DFT results

Compound; Space group; Case; Functional; Remark; Result; experiment
Rb₂CdF₂Cl₂; I4/mmm; pressurized to 1.5 GPa; HSE06 hybrid DFT; -; average volume per atom 23.2 Å^3/atom; -
ordered LaAlSe₀.₅S₁.₅; Pm; -; mBJ; -; electron effective mass m* 1.52 m₀; -
ordered K₀.₅Li₀.₅TaO₃; Fm3̄m; -; BLYP; -; "polycrystalline shear modulus in the Voigt-Reuss-Hill approximation 110.4 GPa; Hill Young's modulus EH 275.6 GPa; ω_max(Γ) of the simulation cell 902.8 cm-1; Hill-averaged Poisson ratio 0.248; longitudinal acoustic velocity (polycrystalline average) 7.159 km s⁻¹; shear sound speed (polycrystalline) 4.143 km s⁻¹"; -
low-pressure Mg₃BN₃; -; -; DD-RSH-CAM; -; calculated Eg (direct) 3.503 eV; -
Cu₃Rh₂Pt; P3m1; in the unit cell of Ru₃Rh₂Pt; r2SCAN meta-GGA; -; calculated bandgap 0.00 eV; -
InBiSb₂O₆; Pc; -; HSE06 hybrid DFT; -; calculated bandgap 3.48 eV; -
ZrSn₃Se₈; R3̄m; -; DFT-LDA; -; calculated bandgap 0.00 eV; -
In₂BPSb₂; I4̄m2; -; DFT (PBEsol); -; lowest q = 0 optical phonon frequency ν_opt (minus sign if imaginary) 28.54 cm-1; -
Ga₅N₄P; Imm2; -; HSE06 hybrid DFT; -; calculated bandgap 0.63 eV; -
ordered Mg₀.₅Cd₀.₂₅Zn₀.₂₅Se₀.₅S₀.₅; Amm2; -; r2SCAN meta-GGA; -; static dielectric constant κ 7.9; -
Al3NPAs; Imm2; -; HSE06 hybrid DFT; -; calculated bandgap 1.21 eV; -
Ca2CdI6; P-31m; -; DFT-LDA; -; calculated bandgap 2.23 eV; -
BeCdHg₂Te₄; I4̄; -; PET-OMat-S (machine-learned potential); -; "polycrystalline shear modulus in the Voigt-Reuss-Hill approximation 17.16 GPa; Hill Young's modulus EH 44.76 GPa; ω_max(Γ) of the simulation cell 405.6 cm-1; energy relative to the composition-weighted average of BeCd₃Te₄ and BeHg₃Te₄ in their I4̄2m forms 1.437 meV/atom; Hill-averaged Poisson ratio 0.304; longitudinal acoustic velocity (polycrystalline average) 3.040 km s⁻¹"; -
ordered Cu₂Sn₀.₅Ge₀.₅S₃; Cm; -; PET-OMat-S (machine-learned potential); without LO-TO splitting; highest-frequency Γ mode without LO–TO splitting 355 cm-1; -
Sc₂In₂YN₅; R3m; -; HSE06 hybrid DFT; -; lowest q = 0 optical phonon frequency ν_opt (minus sign if imaginary) 80.88 cm-1; -
CdSe; R3m; -1% strain applied along the [11̄00] axis; AM05; -; calculated bandgap 0.54 eV; unstrained CdSe (α, P63mc): band gap 1.74 eV (298 K)